r2SCAN meta-GGA gives a LaCu2InO4(010) slab (C2/m, monoclinic) (9.1-Å-thick slab) a surface formation energy of 0.71 J m-2. r2SCAN meta-GGA predicts that Zr substituting for Mo in β-MoSi2 (P6222) (1 in 9) has a calculated E_gap (HOMO-LUMO) of 0.000 eV.